Calculations on MnPd6Cu2 (C2/m) with r²SCAN yield a density of states at the Fermi level of 0.61 per eV per atom.
Calculations on La3Mg3TlIn2 (P-62m) with r²SCAN yield a density of states at the Fermi level of 0.13 per eV per atom.